compound & space group & case & theory & remark & mean phonon-defect scattering rate at 2 THz (mass perturbation only) [ns⁻¹] & mean phonon-defect scattering rate at 3 THz (mass perturbation only) [ns⁻¹] & mean phonon-defect scattering rate at 4 THz (mass perturbation only) [ns⁻¹] & mean phonon-defect scattering rate at 6 THz (mass perturbation only) [ns⁻¹] & mean phonon-defect scattering rate at 8 THz (mass perturbation only) [ns⁻¹] & mean phonon-defect scattering rate at 12 THz (mass perturbation only) [ns⁻¹] \\
\hline
3C-silicon carbide & F-43m & potassium on the silicon site, defect density 1e20 cm-3, +1 charge state, 2 unpaired spins, electron-phonon scattering not included & r²SCAN + T-matrix and Boltzmann transport & this method missed its lab check on dopants that give free carriers; leaves out scattering by the defect's spin or reorientation & 0.011 & 0.059 & 0.22 & 1.9 & 14 & 18 \\